r²SCAN molecular dynamics predicts that the recoil ejection of F from the surface of hydroxylated monoclinic HfO2(-111), with 2.3 terminal OH and 2.3 bridging OH per nm², then modified (added HF: 0.8 per nm²) (kick along the outward normal to the F atom, which has 1 F-Hf bond to the surface and lies 0.16 Å below the highest atom, 1.31 nm² cell at 0 K, one trajectory after a recoil of 8.036 eV) has a force pulling the F back (at 6.12 fs) of 2.85 eV/Å, a force pulling the F back (at 12.89 fs) of 2.25 eV/Å, a force pulling the F back (at 19.12 fs) of 1.67 eV/Å, a force pulling the F back (at 27.3 fs) of 1.20 eV/Å, a force pulling the F back (at 36.16 fs) of 0.85 eV/Å and a force pulling the F back (at 43.66 fs) of 0.63 eV/Å. r²SCAN molecular dynamics predicts that the recoil ejection of F from the surface of GaN (0001) bearing three F atoms for each four Ga atoms of the top layer (individual trajectory of fluorine recoiling perpendicularly outward from the very top of the slab, initial kinetic energy 5.735 eV, 1 F–Ga bond to the surface, 0 K, 1.05 nm² cell) has a force pulling the F back (at 7.38 fs) of 3.39 eV/Å, a force pulling the F back (at 16.32 fs) of 2.56 eV/Å, a force pulling the F back (at 25.64 fs) of 1.81 eV/Å, a force pulling the F back (at 39.69 fs) of 0.86 eV/Å and a force pulling the F back (at 56.3 fs) of 0.41 eV/Å.